r²SCAN run on extra tungsten atom in a borosilicate glass with four B to 15 Si atoms, charge state +3, averaged over the lowest-energy site in each cell (remark: the glass is a bond-switching model) finished: Bader charge of W = 2.02 e, net spin moment = 3 μB
rev-vdW-DF2 run on bare Al(111), ordered monolayer of the phosphonic acid C8H19O3P (R-PO(OH)2 → RPO3H* + ½ H2, R = octyl), 4.15 molecules per nm², 2 per cell (remark: this kind of calculation missed its lab check; such changes were mostly too negative; a thicker slab binds a little more weakly) finished: change in work function on coating = -1.79 eV
rev-vdW-DF2 with spin-orbit coupling run on 5-layer stack of InSe in AbbA BccB AbbA BccB CaaC stacking, sites labeled bottom to top, uppercase for anions and lowercase for cations (remark: not checked against measurements) finished: valence band maximum relative to the vacuum above (at 0.12 of the way from Γ to K) = -5.564 eV, share of the valence band maximum on layer 1 from the bottom = 11 %, share of the valence band maximum on layer 2 from the bottom = 22 %, share of the valence band maximum on layer 3 from the bottom = 30 %, share of the valence band maximum on layer 4 from the bottom = 25 %, share of the valence band maximum on layer 5 from the bottom = 12 %
ωB97M-V//ωB97X-D3(BJ) run on gas-phase dissociative ionization e⁻ + ScCl3(PMe3) → ScCl2(PMe3) + Cl⁺ + 2 e⁻ (remark: not checked against measurements) finished: thermochemical threshold energy at 0 K = 18.33 eV
r2SCAN+rVV10 run on bare AlN(10-10), etch step COF2(g) → COF (on 1 Al and 1 N) + F (on 1 Al), with the surface's Al-N formed, and Al-N parted (COF2 breaking its C-F bond), 0.93 nm² cell (remark: crowded by its periodic images) finished: zero-point correction to the reaction energy (from the separated reactants to the product) = 0.03 eV
GGA-PBEsol run on α-cristobalite SiO2(101) slab bearing 4.9 single silanols (≡Si-OH) per square nanometer of surface, band of the Si-O stretch of OH bonded to Hf and Si (one mode per cell) at the reacting site after the step O-HfCl3* + H2O2 → O-HfCl2(OOH)* + HCl (earlier: HfCl4 binds at O-H and loses Cl as HCl), cell covering 1.6 square nanometres (remark: not checked against measurements; the product may have lower forms; less sure, as it couples to atoms that were held; rough, from few k-points) finished: infrared intensity (per cell, summed over both in-plane directions) = 390 km/mol
RPBE run on a 6-atom Nb cluster on TiN(111), with a full layer of NH in the places of the next N, lowest form found, unreacted with the surface (remark: the same calculation in r2SCAN+rVV10 missed its lab check; a larger cell may hold a lower, longer shape; rests on an intact structure that is metastable against reacting with the surface; a cluster reacted with the surface in this method; an idealized termination; the flat form isn't level) finished: binding energy per atom against isolated adatoms (positive if bound) = 0.41 eV, energy to detach one atom as an isolated adatom = 0.64 eV, energy per atom relative to the bulk metal = 1.75 eV, binding energy per atom against free atoms (positive if bound) = 4.64 eV, energy to split into adsorbed clusters of 4 and 2 atoms = 0.66 eV, energy to split into adsorbed clusters of 3 and 3 atoms = 0.94 eV
rev-vdW-DF2//r2SCAN+rVV10 run on β-Si3N4(0001) surface with 6.0 NH2 groups and 6.0 NH groups per nm², etch step (*N)2HfF2 + HCl(g) → (*N)HfClF2 + *NH (HCl breaking the Hf-N back bond; once the site has reacted with 1 HF; Hf in place of the reacting Si atom; the site also has a dative bond to *NH; the site also has a dative bond to *NH2), computational cell spanning 1.50 nm² in the surface plane (remark: not checked against measurements; a proton is already shared or passed in the adsorbed state) finished: adsorption energy before reaction (negative if bound) = -1.10 eV
LAK + Landauer transport run on C impurity at the fcc Ir Σ9 (114)[1-10] symmetric tilt GB, interstitial solute, N/A = 0.8 nm⁻² (remark: the same calculation in r2SCAN missed its lab check on pure metals' clean boundaries; a lower structure may exist; may not be converged) finished: specific resistance added to the clean boundary's = 0.035 fΩ m², specific resistance = 0.605 fΩ m², mean electron reflection probability = 54.9 %, Landauer conductance per area = 0.9077 ×10¹⁵ S/m²
HSE run on alpha-Al2O3, Co_Al, overall spin moment 2 μB when the defect charge is 0, 3 μB when it is -1, metastable arrangement when it is 0 (remark: a lower electronic state was found; from an extrapolated curve; such barriers missed their lab check, and real ones can be far lower) finished: classical capture barrier from the configuration-coordinate curves (hole capture at charge -1) = 0.35 eV
GGA-PBEsol run on isolated Mo adatom on Rh(111) covered with 0.25 ML of N (remark: the same calculation in r2SCAN+rVV10 missed its lab check on metal adatoms; the added element's arrangement is assumed) finished: adsorption energy from the free atom (negative if bound) = -6.990 eV
HISS run on C_O defect near the interface between amorphous HfO2 and the amorphous InGa3Zn2O8 beneath it, 6.8 angstroms inside the InGa3Zn2O8 (amorphous) from interface 2 (remark: one site in one model; a metastable level in HSE06; the glass itself may hold the carrier; includes a wider rearrangement of the stack; the same calculation in HSE06 missed its lab check) finished: transition level above valence band of amorphous InGa3Zn2O8 (+1/0) = 3.06 eV, transition level above valence band of amorphous InGa3Zn2O8 (-1/-2) = 3.26 eV
r²SCAN run on wurtzite BeO, Ta_i (remark: the spin is unsure; a lower state may be missing; the guest may have taken a host atom's site) finished: unpaired electrons (charge +4) = 1, unpaired electrons (charge +3) = 2, unpaired electrons (charge +1) = 2
transition-state theory on r2SCAN+rVV10 run on one manganese atom adsorbed on a 1T-phase ZrS2 monolayer (remark: this method missed its lab check on barriers; may depend on the cell and k-mesh) finished: rate per path of hopping in the easiest direction (25 °C) = 22 s⁻¹, rate per path of hopping in the easiest direction (100 °C) = 4100 s⁻¹, rate per path of hopping in the easiest direction (250 °C) = 1.6e+06 s⁻¹, rate per path of hopping in the easiest direction (400 °C) = 4.2e+07 s⁻¹
r²SCAN run on Si3Ge (space group P-4m2) with 4.17% of the Si atoms replaced by Tl (1.5×10²¹ cm⁻³), ordered alloy host, neutral periodic dopants, site surrounded by 2 Si and 2 Ge, undoped r2SCAN lattice kept, Wyckoff site symmetry mm2, no SOC (remark: the same calculation in HSE06 missed its lab check; another form is close in energy, and other methods may prefer it) finished: theoretical change in the band gap on doping (between the host-like band edges) = -0.230 eV
HSE run on hexagonal BN, (V_B + Be_B) complex, at the measured lattice, charge -1, spin 1/2, about C1 symmetry, nucleus: N with 2 B at 1.39 to 1.41 Å, with the most spin finished: net p spin on the atom (in its PAW sphere) = 0.559 electrons
HSE06-D3(BJ)//r2SCAN+rVV10 run on F-covered monoclinic HfO2(-111), 18.3 F atoms/nm², ligand transfer F* + SiF2Cl2 → Cl* + SiF3Cl, which hands Cl to a top Hf atom (originally bonded to 5 F and 3 O), simulation cell with a 1.31 nm² cross-section parallel to the surface (remark: not checked against measurements; other bonds change too; the product has a lower form; the starting site has a lower form; the surface is metastable, as it has a lower form) finished: reaction energy (from the separated reactants to the separated products) = 0.62 eV, desorption energy of the gaseous product = 0.78 eV
r2SCAN+rVV10 run on Ge(111) with one H bonded to every outermost Ge atom, etch step (*Ge)3Ge(CH3) + HF(g) → (*Ge)2GeF(CH3) + *GeH (HF breaking the Ge-Ge back bond), simulation cell with a 1.25 nm² cross-section parallel to the surface (remark: this method missed its lab check on barriers) finished: activation barrier (from the adsorbed state) = 2.01 eV, transition-state energy (relative to the separated reactants) = 1.84 eV, reverse barrier = 1.32 eV
ωB97M-V//ωB97X-D3(BJ) run on gas-phase reaction MoCp2 + Si(NH2)(OSiH3)3 → MoH(NHSi(OSiH3)3)Cp2, second reactant: a molecular model of an amino group on oxide; surface modeled: silicon oxynitride (remark: not checked against measurements) finished: activation enthalpy at 298 K (from separated reactants, singlet path) = 40.7 kJ/mol
LAK with a full core hole on r2SCAN geometries run on amorphous indium zinc oxide with an atomic In:Zn ratio of 2:1, O atom (neighbours Zn at 2.03 Å (which has 4 O), Zn at 2.08 Å (4 O), In at 2.09 Å (5 O), In at 2.17 Å (5 O); 3.36 Å from the defect) at an O vacancy (charge +2; the missing O was bonded to 3 In; nearest metals In at 2.0 Å, In at 2.3 Å, Zn at 3.3 Å, In at 3.3 Å and In at 3.6 Å) (remark: such values missed their lab check; a learned potential made the glass; the structure isn't a minimum in HSE06; includes a lasting rearrangement of the glass) finished: shift of the onset of the O K-edge absorption (relative to the same atom without the defect) = -0.29 eV, shift of the centroid of the O K-edge absorption (relative to the same atom without the defect) = 0.41 eV
optB88-vdW//rev-vdW-DF2 run on Ta(CH3)3Cl2(ads) on Al3Ta(110) with Al termination and a precoverage of 17.2 Al/nm², 1.4 nm² of surface per periodic cell (remark: the same calculation in rev-vdW-DF2 missed its lab check on clean surfaces; it binds differently on the clean surface) finished: change in adsorption energy from the clean surface (positive if weaker) = 0.05 eV
r2SCAN on HSE06 geometries run on GaN (gallium nitride), (Mn_Ga + Mg_Ga) complex, charge -1, spin 2, about Cs symmetry, nucleus: Mn with 4 N at 1.89 to 2.02 Å, part of the defect and with the most spin (remark: not checked against measurements) finished: quadrupole coupling eQVzz/h of ⁵⁵Mn = 50.9 MHz
HSE06-D3(BJ)//r2SCAN+rVV10 run on H-terminated Si(001)-(2×1) under +3.0% in-plane strain, neutral S atom on Si's site, cell cross-section 2.51 nm² parallel to the surface (remark: r2SCAN+rVV10 missed its lab check; includes a rearrangement of the surface; its electronic state is in doubt; may include the trapping of the dopant's carrier) finished: segregation energy from the ninth atomic layer to the second atomic layer (negative if favourable) = -0.61 eV, segregation energy from the ninth atomic layer to the fourth atomic layer (between the dimer rows) (negative if favourable) = 0.07 eV
HISS run on a Si dangling bond (backed by three N) with added H near the interface of Si3N4 on the polar faces of Al0.25Ga0.75N, 1.0 Å into the amorphous Si3N4 from interface 2, the N face, (000-1), of Al0.25Ga0.75N against Si3N4 (remark: one site in one model; a lower structure may be missing; a form with H as a separate proton is probably lower; not checked against measurements) finished: binding energy (positive if bound) relative to a free H atom (charge 0 before and after) = 4.03 eV, binding energy (positive if bound) relative to a free H atom (Fermi level at the VBM of Al0.25Ga0.75N) = 0.45 eV